First-principles data

Within r2SCAN+U, the nickel aluminum fluoride NiAlF₅ [Immm] is found to have a per-atom electron population of the occupied Ni(3d) states of 8.1, an occupied Ni 3d band centre relative to the VBM of -1.77 eV, a per-atom electron population of the occupied Al(3p) states of 0.5, an occupied Al 3p band centre relative to the VBM of -4.44 eV, a per-atom electron population of the occupied F(2p) states of 5.7 and an occupied F 2p band centre relative to the VBM of -2.92 eV.

Within r2SCAN+U, the rubidium copper chromium fluoride RbCuCrF₆ [C2] is found to have a per-atom electron population of the occupied F(2p) states of 5.7 and an occupied F 2p band centre relative to the VBM of -3.80 eV.